ZrSi2O6 [No. 21], +1.2% biaxial strain parallel to (001) | DFT-PBE | cell volume per atom: 18 Å^3/atom